DFT results

Pr2Ti2O5S2 (I4/mmm, tetragonal) | DFT-r2SCAN | atomic volume 15.9 A^3/atom
Y23Ir20 (P-3m1, trigonal) | DFT (LDA) | K0 128 GPa
CdMnTeO6 (P312, trigonal) | r²SCAN+U (remark: the magnetic order is undecided) | maximum local magnetic moment 2.62 Bohr magnetons | magnetization 0.33 T | energetic preference for ferromagnetism over the lowest-lying alternative ordering 0.0 meV per magnetic atom
MnAlN2 (I-42d) | DFT-r2SCAN | ρ 4.18 g/cm3 | energy relative to competing phases 189 meV/atom | cohesion energy 5.02 eV per atom
Li3Eu3Te2O12 (Ia-3d, cubic) | DFT-r2SCAN | shear modulus μ 71 GPa | modulus of elasticity 178 GPa
trisodium niobate (Na3NbO4) (P4_122, tetragonal) | DFT-r2SCAN | ΔHf -2.43 eV per atom
Ti7MoN8 (P-43m, cubic) | DFT-r2SCAN | theoretical electronic band gap 0.00 eV
BaBe2Sb2 (P-3m1, trigonal) | r²SCAN+rVV10 | net magnetization 0.00 μB per atom
KNaNi2Rh2AlSi3 (P4mm, tetragonal) | r²SCAN+rVV10 | atomic volume 18.0 A^3/atom
TiSn3O8 (Pmm2, orthorhombic) | DFT-r2SCAN | shear modulus μ 98 GPa | modulus of elasticity 251 GPa
Ca4AlSi3 (Imm2, orthorhombic) | DFT-PBEsol | shear modulus μ 37 GPa | modulus of elasticity 89 GPa
CaCu2Si2 (I4/mmm, tetragonal) | DFT-r2SCAN | K0 101 GPa [lab value: bulk modulus 93 GPa]